Simulation summary

When Sn₄Cu₂TiHf (P4mm) is calculated with DFT-r2SCAN, the nearest neighbours (Cu–Sn) is 2.61 Å, the nearest neighbours (Sn–Sn) is 2.91 Å, the nearest neighbours (Ti–Sn) is 2.98 Å and the nearest neighbours (Hf–Sn) is 2.99 Å.